AuSeO$_{3}$ (P$\bar{1}$) was studied in r2SCAN+rVV10, where its hole effective mass m$_{h}$* at 5° from [010] equals 1.3 m_0, its m$_{h}$ at 5° to the (100) plane normal equals 3.4 m_0 and its hole effective mass at 9 degrees from the direction perpendicular to the ab plane equals 7.9 m_0. NaBiO2 (C2/c) was studied in r²SCAN, where its hole mass 20° off the c-axis equals 0.45 m_0, its b-axis hole effective mass equals 0.99 m_0 and its m$_{h}$ at 20° to the (100) plane normal equals 3.0 m_0. Within r²SCAN, Ba$_{5}$AlIr$_{2}$O$_{11}$ (Pnma) is found to have a b-axis hole effective mass of 2.0 m_0, a hole mass parallel to the c-axis of 5.8 m_0 and a hole effective mass along a of 11 m_0. Within r2SCAN+rVV10, C$_{5}$H$_{5}$F$_{5}$O$_{2}$Zn (P$\bar{1}$) is found to have a m$_{h}$* at 7° from [11$\bar{1}$] of 4.0 m_0 and a m$_{h}$* at 3° from [1$\bar{1}$1] of 22 m_0. AuNpCl6 (P-1) was studied in r2SCAN+rVV10, where its m$_{h}$* at 19° from [110] equals 2.7 m_0, its hole effective mass m$_{h}$* at 16° from [010] equals 11 m_0 and its m$_{h}$* (⊥ ab plane) equals 49 m_0. Within r2SCAN+rVV10, BaYBSe$_{4}$ (P2$_{1}$/m) is found to have a b-axis hole effective mass of 0.27 m_0, a m$_{h}$* at 2° from [101] of 1.9 m_0 and a m$_{h}$* at 19° from [10$\bar{1}$] of 2.8 m_0. Within r2SCAN+rVV10, K$_{3}$Sc$_{3}$PaS$_{8}$ (R$\bar{3}$m) is found to have a hole effective mass in the ab plane of 14 m_0. Rb$_{3}$MoF$_{8}$ (Cmc2$_{1}$) was studied in r2SCAN+U, where its b-axis hole effective mass equals 29 m_0.